Calculated properties

Compound	Space group	System	Theory	Remark	Result	expt.
PbHfO3	Pbam	Al substituting for Pb (4-fold site), 1 in 8	SevenNet-l3i5 (machine-learned potential)	-	substitution energy E_sub -1.5 eV	-
monoclinic ZrO2	P21/c	(010) surface, 10.4 Å film	LDA	doubtful: the cell's symmetry or starting geometry may have kept it from a lower structure	surface energy σ 2.8 J/m^2	ZrO2 (monoclinic, P21/c): mean surface energy = 1.9 J/m² (surface enthalpy, derived from calorimetric data)